Simulation summary

Formula & Space group & System & Method & Remark & E_vac − EF [eV] & experiment \\
\hline
Sr2HfRuO6 & I4/m, No. 87 & (1 0 0) surface, 11.2 Å thick & DFT (r2SCAN) & - & 4.28 & - \\
rutile VO2 & - & (1 0 0) surface, 6.8 Å thick & DFT (LDA) & - & 5.90 & VO2 (P21/c): work function = 4.81 eV \\
HfPtSe3Te & - & substitutional P impurity at the Te site (next to 1 Hf and 2 Pt) in a sheet, 16.7% P doping & PW91 & doubtful & 4.94 & - \\
ordered Hf0.5Zr0.5N & P4/mmm, No. 123 & (1 1 0) surface, 9.0 Å thick & DFT (PBE) & - & 2.08 & - \\
PtPd2Bi3 & R-3c, No. 167 & (11-20) surface, 3.7 Å thick & DFT (PBEsol) & - & 4.69 & - \\
NaYAgIn & - & (110) film, about 8 Å thick, with Tl for the outermost In & DFT (r2SCAN) & - & 3.36 & - \\
Ti2NP & R-3m, No. 166 & (11-20) surface, 9.5 Å thick & DFT (PBE) & - & 4.02 & - \\
alpha-Fe & - & (1 1 1) surface, 8.1 Å thick & DFT (PBEsol) & - & 4.00 & work function = 4.3 eV (single crystal, (111) face) \\
ordered InP0.5As0.5 & - & film, in (11-20) orientation,, ~10 Å thick ({110} of the parent cubic lattice), outermost In replaced by Al & DFT (PBEsol) & - & 4.75 & - \\
β-brass (CuZn) & Pm-3m & (110) surface, 8.2 Å film & optB88-vdW & - & 4.43 & - \\
Pd5AlI2 & - & substitutional Te impurity at the I site in a sheet, on 1 of 8 sublattice sites & DFT (PBEsol) & doubtful & 4.34 & - \\
ZrNiGe2 & Pmn2_1, No. 31 & (1 0 0) surface, 7.9 Å thick & rSCAN & - & 4.21 & - \\
Sc4CdPb & P-6m2, No. 187 & (11-20) surface, 10.0 Å thick & DFT (PBEsol) & - & 3.76 & - \\
Ti2BC & P21/m & (100) surface, 8.7 Å film & rev-vdW-DF2 & - & 3.46 & - \\
alpha-MoSi2 & I4/mmm & (001) surface, 11.8 Å film & DFT (PBE) & - & 4.47 & MoSi2 (I4/mmm): work function = 4.5 eV (approximate mid-value of reported values) \\
InAs & - & (110) film, about 13 Å thick, with N for the outermost As & DFT (PBE) & - & 4.56 & - \\
CoSBr & Pmmn & sheet, 1 layer & vdW-DF-cx & - & 5.50 & - \\
NiS & - & sheet & DFT (LDA) & - & 5.17 & - \\
NiPt & P-6m2, No. 187 & (11-20) surface, 6.7 Å thick & DFT (PBEsol) & - & 5.01 & - \\
CaBi2 & - & film, in (001) orientation,, ~9 Å thick, outermost Ca replaced by Ba & DFT (PBEsol) & - & 2.71 & - \\
As & Cmce & sheet, 3 layers & rSCAN & - & 4.31 & As (R-3m): work function = 3.75 eV (flagged relatively uncertain, photoemission) \\
AgCuAl & - & (100) film, about 8 Å thick & DFT (PBE) & - & 4.10 & - \\
GeSiC2 & R3m & (11-20) surface, 4.7 Å film & DFT (PBEsol) & - & 5.03 & - \\
TiIrSi2 & Pmn2_1, No. 31 & (1 0 0) surface, 5.9 Å thick & DFT (PBE) & - & 4.45 & - \\